B7N4P3 (space group I-4m2), +2% uniaxial strain along [100] by GFN1-xTB (tight binding) → hole mass (harmonic mean over directions) 0.526 m_e, energy relative to the unstrained cell 5.185 meV/atom, uniaxial stress, positive in tension 9.842 GPa
Sb₆MoO₁₂ (space group R-3) by DFT-PBEsol → hole mass (harmonic mean over directions) 1.044 m_e, shear modulus (Hill average) 17.90 GPa, Young's modulus (Hill average) 45.87 GPa, elastic constant C11 53.16 GPa, elastic constant C12 22.85 GPa
Ga₃Al₅P₇As (space group R3m), +1.5% biaxial strain in the (0001) plane by DFT-PBEsol → hole mass (harmonic mean over directions) 0.293 m_e, energy relative to the unstrained cell 5.119 meV/atom, mean in-plane stress, positive in tension 2.666 GPa
Bi₂GeO₅ (space group Cmc2₁), +2% biaxial strain in the (100) plane, other dimensions held by DFT-r2SCAN → hole mass (harmonic mean over directions) 1.505 m_e, energy relative to the unstrained cell 4.082 meV/atom, mean in-plane stress, positive in tension 2.437 GPa
SrTiV₂O₈ (space group P-3m1) by DFT-r2SCAN (remark: doubtful) → hole mass (harmonic mean over directions) 2.078 m_e
PbB₂O₄ (lead metaborate) (space group Cccm) by DFT-PBEsol → hole mass (harmonic mean over directions) 1.605 m_e, median energy of the optical transitions 7.898 eV
gray selenium, +3% shear strain between [11-20] and [0001] by rev-vdW-DF2 (remark: doubtful: it relaxed to a cell whose proportions differ from the given one's by over 8%) → hole mass (harmonic mean over directions) 0.211 m_e, median energy of the optical transitions 2.283 eV, energy relative to the unstrained cell 2.390 meV/atom, shear stress 1.018 GPa; vs observed: unstrained Se (trigonal, P3121): hole mass = 1.4 m_e (density-of-states)
C₄H₂₄Cl₂N₈NiO₈S₄ (space group P-1) by rVV10 (remark: doubtful) → hole mass (harmonic mean over directions) 7.038 m_e
BaLuTe2F (space group P4/mmm) by DFT-PBEsol → hole mass (harmonic mean over directions) 0.324 m_e
C₂N₂O₂Se (space group Pnma), at 1 GPa by r2SCAN+D4+SOC → hole mass (harmonic mean over directions) 4.681 m_e
Ba₂BiSb₃Se₈ (space group Cm) by r2SCAN+D3(BJ) → hole mass (harmonic mean over directions) 0.596 m_e
LaGeTaO₆ (space group P4₂nm) by DFT-PBEsol → hole mass (harmonic mean over directions) 4.524 m_e
BiO₂ (bismuth dioxide) (space group C2/c), +3% biaxial strain in the (001) plane, other dimensions held by DFT (LDA) → hole mass (harmonic mean over directions) 3.214 m_e
NaAu₃ZrTe₄ (space group P-42m), -3.6% biaxial strain in the (100) plane by DFT-PBEsol → hole mass (harmonic mean over directions) 0.666 m_e, energy relative to the unstrained cell 16.44 meV/atom, mean in-plane stress, positive in tension -2.496 GPa
CdHgZn₂Te₄ (space group Cm) by optB86b-vdW (remark: doubtful: the gap is so narrow that the bands may be inverted) → hole mass (harmonic mean over directions) 0.076 m_e
XeF4 (space group I4/m) by TASK → hole mass (harmonic mean over directions) 4.616 m_e